{"compound": "hexagonal magnesium rhodium arsenide MgRh6As4", "space_group": "P-6m2", "system": "(20-21) slab", "method": "r²SCAN", "surface energy [J/m2]": 1.2}
{"compound": "trigonal TaGeSi", "space_group": "P3212", "system": "(2-1-11) slab", "method": "r²SCAN", "surface energy [J/m2]": 1.8}
{"compound": "trigonal calcium magnesium zinc arsenide CaMgZnAs2", "space_group": "P3m1", "system": "(10-11) slab", "method": "r2SCAN+rVV10", "surface energy [J/m2]": 0.7}
{"compound": "tetragonal Ga2GeTe", "space_group": "I-42d", "system": "(101) slab", "method": "r²SCAN", "remark": "may be polar", "surface energy [J/m2]": 0.7}
{"compound": "MgCd3Se4", "space_group": "P-43m", "system": "(100) surface", "method": "r2SCAN+rVV10", "surface energy [J/m2]": 0.6}
{"compound": "monoclinic cesium aluminum oxide Cs3AlO3", "space_group": "P21/c", "system": "(100) slab", "method": "r²SCAN", "surface energy [J/m2]": 0.2}
{"compound": "orthorhombic titanium gallium germanide TiGaGe", "space_group": "Cmcm", "system": "(111) slab", "method": "r²SCAN", "surface energy [J/m2]": 1.4}
{"compound": "tetragonal intermetallic Ba2LaRh", "space_group": "P4/nmm", "system": "(001) slab", "method": "r2SCAN+rVV10", "surface energy [J/m2]": 0.4}
{"compound": "tetragonal hafnium tantalum nitride Hf4TaN5", "space_group": "I4/m", "system": "(100) slab", "method": "r²SCAN", "surface energy [J/m2]": 2.1}
{"compound": "hexagonal magnesium gallium germanide Mg6GaGe2", "space_group": "P-62m", "system": "(21-31) slab", "method": "r2SCAN+rVV10", "surface energy [J/m2]": 0.9}
{"compound": "Hf2Ta2C3", "space_group": "C2/m", "system": "(31-1) surface", "method": "r²SCAN", "surface energy [J/m2]": 2.1}
{"compound": "triclinic Ag2HgGeSe3S", "space_group": "P1", "system": "(101) slab", "method": "r²SCAN", "remark": "perhaps lowered by a distortion", "surface energy [J/m2]": 0.3}
{"compound": "tetragonal rubidium zinc phosphide RbZn4P3", "space_group": "P4/mmm", "system": "(001) slab", "method": "r2SCAN+rVV10", "remark": "may be polar", "surface energy [J/m2]": 1.0}
{"compound": "famatinite-type InGa3P4", "space_group": "I-42m", "system": "(211) surface", "method": "r²SCAN", "surface energy [J/m2]": 1.0}
{"compound": "orthorhombic BaBiO(BO3)", "space_group": "Pnma", "system": "(100) slab", "method": "r2SCAN+rVV10", "surface energy [J/m2]": 0.6}
{"compound": "chalcopyrite CuAlS2", "space_group": "I-42d", "system": "(101) surface", "method": "r2SCAN+rVV10", "surface energy [J/m2]": 0.8}
{"compound": "orthorhombic Sr2ZnSbP", "space_group": "Cmc21", "system": "(021) slab", "method": "r²SCAN", "surface energy [J/m2]": 0.6}
{"compound": "cubic CuTi2S4", "system": "(310) slab", "method": "r²SCAN", "surface energy [J/m2]": 0.7}
{"compound": "tetragonal intermetallic TaMo4", "space_group": "I4/m", "system": "(100) slab", "method": "r²SCAN", "surface energy [J/m2]": 3.4}
{"compound": "SrMg5Al2", "space_group": "Immm", "system": "(130) surface", "method": "r²SCAN", "surface energy [J/m2]": 0.8}
{"compound": "Sb2OSe2", "space_group": "P4/nmm", "system": "(100) surface", "method": "r2SCAN+rVV10", "remark": "perhaps lowered by a distortion", "surface energy [J/m2]": 0.3}
{"compound": "monoclinic Sr2Bi2O2S3", "space_group": "C2/m", "system": "(001) slab", "method": "r2SCAN+rVV10", "surface energy [J/m2]": 0.6}
{"compound": "hexagonal caesium tetrafluoroaluminate", "space_group": "P-62m", "system": "(10-10) slab", "method": "r2SCAN+rVV10", "surface energy [J/m2]": 0.5}
{"compound": "Y10In3Bi3", "space_group": "P-62m", "system": "(11-22) surface", "method": "r2SCAN+rVV10", "surface energy [J/m2]": 1.1}
{"compound": "Li3ScBi2", "space_group": "P-3m1", "system": "(0001) surface", "method": "r²SCAN", "surface energy [J/m2]": 0.5}
{"compound": "hexagonal intermetallic Er5HgTl3", "space_group": "P63/mcm", "system": "(11-22) slab", "method": "r²SCAN", "surface energy [J/m2]": 1.1}
{"compound": "Sc3SiS2", "space_group": "Immm", "system": "(105) surface", "method": "r²SCAN", "surface energy [J/m2]": 0.9}
{"compound": "TbHTe", "space_group": "P-6m2", "system": "(11-22) surface", "method": "r²SCAN", "surface energy [J/m2]": 0.9}
{"compound": "hexagonal intermetallic Co7Ir", "space_group": "P-6m2", "system": "(10-10) slab", "method": "r²SCAN", "surface energy [J/m2]": 2.3}
{"compound": "monoclinic Cu2CdSnSe2S2", "space_group": "C2", "system": "(100) slab", "method": "r2SCAN+rVV10", "surface energy [J/m2]": 0.4}
{"compound": "tetragonal mercury zinc tin antimonide HgZnSn2Sb4", "space_group": "I-4", "system": "(101) slab", "method": "r2SCAN+rVV10", "surface energy [J/m2]": 0.6}
{"compound": "TaRu2", "space_group": "Pnma", "system": "(012) surface", "method": "r2SCAN+rVV10", "surface energy [J/m2]": 3.3}